First-principles data

Task: estimate the PBEsol (partly with r²SCAN force constants) + T-matrix result for H on P's site in zinc-blende BP (F-43m) (charge -1, 1 unpaired electron, H relaxed off the site) (remark: not checked against measurements; leaves out scattering by the defect's spin or reorientation; from a small supercell, whose images affect the defect strongly).
Answer: frequency of the lowest phonon-scattering resonance, sharp or broad, determined from scattering phase shifts 5.2 THz